First-principles data

Sr2RuAlO6 (space group Fm-3m), neutral Al vacancy, 40-atom cell; PBEsol (remark: not the ground state); density of states within about 0.4 eV of the Fermi level: 0.452 states/eV per atom; spin polarisation near the Fermi level: 18.33 %
A15 trimolybdenum silicide, In<sub>Si</sub> defect, 12.5% In; HSE06; density of states within about 0.4 eV of the Fermi level: 0.389 states/eV per atom
In6AlSb7 (space group P1), neutral In vacancy (site 2 of 6), 28-atom cell, from the pure elements; OFR2 (remark: doubtful: it includes the strain energy of another functional's geometry); defect formation energy: 2.72 eV
Zr<sub>4</sub>C<sub>3</sub>O (space group Cmmm), V<sub>O</sub><sup>0</sup> defect, 32-atom cell; HSE06; density of states within about 0.4 eV of the Fermi level: 0.206 states/eV per atom
RuLaBa<sub>2</sub>S<sub>3</sub>O<sub>3</sub> (space group Fmm2); HSE06 (remark: doubtful: it includes the strain energy of another functional's geometry); energy of mixing from Ba2LaRuO6 and Ba2LaRuS6 in the Fm-3m structure: 55.89 meV/atom
Cu<sub>3</sub>Ag<sub>3</sub>Ru<sub>2</sub> (space group C2/m); MACE-MPA-0 (machine-learned potential); volume: 14.8 Å³ per atom
CoPt3 (space group R-3m); optB88-vdW; calculated band gap: 0.00 eV
AlWNbTi (space group P4mm), (110) surface plane, 4.6 Å film; r2SCAN; calculated band gap: 0.00 eV
Al<sub>8</sub>Ag<sub>4</sub>Y (space group C2/m), V<sub>Ag</sub><sup>0</sup> defect, 26-atom cell; r2SCAN; largest shift of a host atom: 0.169 Å
Au2CuZn4 (space group R-3m), neutral Cu-on-Zn antisite (13-fold site), 28-atom cell, from the pure elements; HSE06 (remark: doubtful: it includes the strain energy of another functional's geometry); defect formation energy: 0.28 eV
BaHOBr (space group Pnma), Te<sub>Br</sub> defect, 1 in 8; PBEsol; net spin moment of the cell: 1 μB; largest spin moment on one atom: 0.499 μB
Ni<sub>2</sub>Nb (space group P6<sub>3</sub>/mmc), V<sub>Ni</sub><sup>0</sup> defect (site 2 of 2), 36-atom cell; HSE06; density of states within about 0.4 eV of the Fermi level: 0.976 states/eV per atom